Simulation summary

cubic TiN (#225), open step along [11-2] on the Ti-ended (111) surface, monolayer-high unreconstructed step from the (375) vicinal surface, terrace width 7.4 Å, second most stable edge termination in PBEsol for μ midway between the elemental limits, lowest-coordinated edge atom Ti (CN 2), stoichiometric | DFT (PBEsol) (remark: the same calculation in r2SCAN+rVV10 missed its lab check; the unreconstructed terrace may be unstable against steps) | step formation energy E$_{step}$ per unit cell along the step: 684 meV | E$_{step}$ per unit length: 132.6 meV/Å
cubic Pt (#225), step along [010] on the (100) surface, no reconstruction, monolayer-high, from the (401) vicinal surface with 7.8 Å wide terraces | RPBE on rescaled PBEsol geometries (remark: the same calculation in r2SCAN+rVV10 missed its lab check) | step formation energy E$_{step}$ per unit cell along the step: 142 meV | E$_{step}$ per unit length: 35.6 meV/Å
cubic Co (#225), step along [011] on the (100) surface, no reconstruction, monolayer-high, from the (3 $\bar{1}$ 1) vicinal surface with 3.7 Å wide terraces | LDA on rescaled PBEsol geometries (remark: the same calculation in r2SCAN+rVV10 missed its lab check) | step formation energy E$_{step}$ per unit cell along the step: 196 meV | E$_{step}$ per unit length: 81.0 meV/Å